At the r2SCAN on r2SCAN+rVV10 geometries level, a surface Hf atom (bonded to 3 O and 4 F, and to I of the adsorbate; 2.3 Å below the adsorbate-free surface's top heavy atom) beside intact adsorbed HfI4 on monoclinic HfO2(-111) fluorinated to 18.3 F atoms/nm² (adsorbate coverage of 0.76 per nm²) (remark: the surface is metastable, as it has a lower form; at best metastable, as a reacted form is lower; a bond of the surface opens; less sure, as electrons probably drifted into a level that the hole pulls down) shows a Bader atomic charge q(Hf) in the core-hole final state, hole charge counted of 2.63 e.